When CuAu-I Ga₀.₅Al₀.₅As is calculated with HSEsol, the ΔHf is -0.52 eV atom⁻¹.
When Ca₃SbBO₃ [P6₃/mmc] is calculated with HSE06, the calculated lowest direct bandgap is 3.22 eV.